According to r2SCAN, Ga3Ti5Mg [P63/mcm, No. 193] has a first-neighbor distance r(Ti–Ga) of 2.57 Å, a dNN(Mg–Mg) of 2.74 Å and a dNN(Ti–Ti) of 2.74 Å.